{"compound": "bare Ru(0001)", "system": "reaction C8H20NSi* + H2O → SiMe2(nBu)(NMe2) + OH* at a full inhibitor layer of butyl(dimethylamino)dimethylsilane (bound by SiMe2(nBu)(NMe2) → SiC8H20N* + ½ H2; 1.9 per nm²), 1.57 nm² cell", "method": "r2SCAN+rVV10", "transition-state Bader charge of the reacting C atom [e]": -1.16, "transition-state Bader charge of the reacting N atom [e]": -1.39, "transition-state Bader charge of the reacting O atom [e]": -1.14, "transition-state Bader charge of the reacting H atom [e]": 0.44}
{"compound": "bare TiN(100)", "system": "reaction Mo(cht)(CO)3 → C10H7MoO3* + H* (by C-H scission, on the surface's metal atoms; Mo(cht)(CO)3 = tricarbonyl(cycloheptatriene)molybdenum) at a full inhibitor layer of bis(dimethylamino)dimethylsilane (bound by SiMe2(NMe2)2 → SiC4H12N* + C2H6N*; 1.1 per nm²), less one molecule per cell,, 1.78 nm² cell", "method": "r2SCAN+rVV10", "transition-state Bader charge of the reacting C atom [e]": -0.33, "transition-state Bader charge of the reacting H atom [e]": -0.32}